[r2SCAN molecular dynamics] Si(100)-(2×1), with one F on each dimer atom, one impact of a neutral 5 eV H atom, incident along the normal, aimed at a point 0.1 Å from the highest Si atom, on a line that passes 0.59 Å from F 1.5 Å above the top and 0.10 Å from Si at the top, slab at 0 K, depths below the host's highest atom, negative above it (remark: the total energy wasn't well conserved; one trajectory, not a mean): gain in potential energy (at 13.9 fs) = 0.03 eV, gain in potential energy (at 16.7 fs) = 3.27 eV, gain in potential energy (at 30.9 fs) = 0.78 eV, gain in potential energy (at 47.2 fs) = 0.11 eV, gain in potential energy (at 66.8 fs) = 1.24 eV, gain in potential energy (at 86.2 fs) = 1.31 eV
[r2SCAN+rVV10] pristine Mo(110), band of the symmetric Mo-O stretch of O bonded to C and two Mo (mixed with the Mo-C stretch of C bonded to Co, three Mo and O; one mode per cell) at the reacting site after the step CoCp(CO)2 → Co(C5H5)(CO)* + CO*, 1.1 nm² cell (remark: such values missed their lab check in r2SCAN+rVV10; the product may have lower forms): harmonic wavenumber = 350 cm-1, harmonic wavenumber with D in place of H = 353 cm-1
[rev-vdW-DF2] elementary step cyclo[CH2CH2CHCHCH2CHCHCH]* → cyclo[CCH2CH2CHCHCHCH2CH]* + H* on the Ir(100) surface (remark: this method missed its lab check): activation barrier from the adsorbed reactant = 0.56 eV
[harmonic transition-state theory on RPBE//rev-vdW-DF2] surface reaction CH3CHO_ads → CH3CO_ads + H_ads on RuAl(110), Al/Ru termination: log10 of the forward rate constant in s⁻¹ (200 °C) = 13.0, log10 of the forward rate constant in s⁻¹ (300 °C) = 13.0, log10 of the forward rate constant in s⁻¹ (400 °C) = 13.0, log10 of the backward rate constant in s⁻¹ (300 °C, per site at unit coverages) = 7.2, log10 of the reaction probability per collision from the gas (300 °C) = -0.4
[HSE06-D3(BJ)//r2SCAN+rVV10] non-crystalline ZrF4, reaction Zr(C2H5)* + F* + C2H6(g) → Zr(C2H5)2* + HF(g) at a top Zr atom (originally bonded to 6 F), 1.39 nm² cell (remark: not checked against measurements; one site of one small amorphous model): reaction energy of the ligand's uptake = 2.46 eV
[HSE06 on r2SCAN+rVV10 geometries] sphalerite-type GaN with Li and Si occupying 4.17% and 8.33% of the cation sublattice, respectively, stress-free, one quasi-random Ga42Si4Li2N48 cell (remark: not checked against measurements): highest filled level relative to the wurtzite phase's (aligned at the anions) = 0.06 eV, lowest empty level relative to the wurtzite phase's (aligned at the anions) = -0.21 eV
[LAK on r2SCAN geometries] amorphous In-Ga-Zn-O (In:Ga:Zn = 3:2:1), O atom (bonded to 2 In and 1 Ga; 2.69 Å from the defect) at interstitial H (charge +1; as a hydroxyl; nearest metals Ga at 2.5 Å, In at 2.6 Å, Ga at 2.6 Å, In at 2.7 Å and In at 2.8 Å) (remark: such values missed their lab check; a learned potential made the glass): quadrupole coupling C_Q of ¹⁷O = 4.41 MHz
[PBEsol ΔSCF on HSE06 geometries] SiO2 on Si(110), Si atom (bonded to 3 O at 1.58 to 1.62 Å and 1 Cl at 2.01 Å; bonded to the added Cl; 4.2 Å into the amorphous SiO2 from the interface) at a Si dangling bond (backed by three O) with added Cl (charge 0; 4.6 Å into the amorphous SiO2 from the interface) in a stack (remark: atoms' shifts narrowly missed their lab check; one small model of the interface; the frozen core made Si's shifts 12% too large in test molecules; includes this model's interface dipole): core-level Si 2p binding-energy shift (relative to the mean line inside the Si without the defect) = 3.39 eV, initial-state part of the Si 2p shift (relative to the mean line inside the Si without the defect) = 1.28 eV, final-state (screening) part of the Si 2p shift (relative to the mean line inside the Si without the defect) = 2.11 eV
[HSE] Ge dangling bond (backed by two Ge and one Si) with N in place of the Ge near the interface of SiO2 on relaxed Si0.25Ge0.75(001), 0.5 Å into the Si0.25Ge0.75 from interface 2 (remark: one site in one model): net spin moment (charge state 0) = 0.00 μB, length of the N atom's shortest bond, to Si (charge state 0) = 1.788 Å, intrinsic atomic orbital (IAO) charge of the N atom (charge state 0) = -0.93 e
[r2SCAN+rVV10] polar orthorhombic (Pca21) Hf0.5Zr0.5O2 with Mg on 6.25% of the cation sites and Nb on 12.5% of the cation sites, stress-free, one quasi-random Hf13Zr13Nb4Mg2O64 cell (remark: not checked against measurements): lattice constant a = 5.238 Å, lattice constant b = 5.008 Å, lattice constant c = 5.045 Å
[r²SCAN] amorphous gallium zinc oxide with an atomic Ga:Zn ratio of 1:2, O atom (neighbours Zn at 1.84 Å (which has 3 O), Zn at 1.98 Å (4 O), Zn at 2.00 Å (4 O), Zn at 2.02 Å (4 O); 3.3 Å from the defect) at an O vacancy (charge +2; the missing O was bonded to 4 Zn; nearest metals Zn at 2.4 Å, Zn at 2.5 Å, Zn at 2.7 Å, Zn at 2.8 Å and Zn at 3.2 Å) (remark: such values missed their lab check; a learned potential made the glass): quadrupole coupling C_Q of ¹⁷O = 1.44 MHz, field-gradient asymmetry η = 0.36
[harmonic transition-state theory on rev-vdW-DF2] reaction Rh(cod)(Cp)* → Rh(cyclo[CCHCHCHCH])(cod)* + H* on Rh(211) precovered with 1.1 (Cp) per nm², 1.78 nm² cell, cod: 1,5-cyclooctadiene (remark: this method missed its lab check on clean surfaces' barriers; may be too fast, as any rise to the separated fragments isn't counted): log10 of the reaction probability per collision from the gas (300 °C, if the layer doesn't block it) = 0.0
[optB88-vdW//rev-vdW-DF2] PtO(CH2CHCH2) adsorbed on the Pt(111) surface (remark: the same calculation in rev-vdW-DF2 missed its lab check): formation energy (against Pt(s), CH4(g), H2O(g) and H2(g)) = 3.96 eV
[GGA-PBEsol] (101) surface of α-cristobalite SiO2 with 4.9 Q³ silanols/nm², band of the Si-O stretch of OH bonded to Si (mixed with the bend of OH bonded to Si; motion of the slab's own bonds; the lower in wavenumber of 2 such; one mode per cell) at the reacting site before the step O-MoOCl3* + H2S → O-MoOCl2(SH)* + HCl (earlier: MoOCl4 binds at O-H and loses Cl as HCl), 1.6 nm² cell: mean length of the stretching bonds = 1.643 Å
[r²SCAN] ruthenium substituting for nickel at the coincidence interface of NiAl(110) with body-centered cubic tantalum (110), one solute atom per 0.70 nm², matched at 2:3 surface cells, rotated by 0°, Ta strained by 0.1% and 0.1% (remark: not checked against measurements; an idealized interface, with no sites tried inside the Ta; the conductor would break within itself first): free-surface segregation energy from a substitutional site in bulk NiAl (negative if bound) (solute on the Ta fracture surface) = 0.95 eV
[r²SCAN] amorphous In-Ga-Zn-O (In:Ga:Zn = 2:2:1), O atom (bonded to 2 In and 1 Ga; 3.21 Å from the defect) at interstitial H (charge -1; as a hydroxyl; nearest metals In at 2.6 Å, Ga at 2.7 Å, In at 2.8 Å, Ga at 2.8 Å and In at 2.8 Å) (remark: not checked against measurements; a learned potential made the glass; metals trap two of the electrons, and in HSE06 such forms are almost never as stable as charge +1; includes a lasting rearrangement of the glass; without the cell's charged background, about 0.2 eV higher per unit of positive charge; with the core hole its sign may differ): initial-state O 1s binding-energy shift (relative to its element's mean in the defect-free film) = 0.05 eV, initial-state O 1s binding-energy shift (relative to the same atom without the defect) = 0.21 eV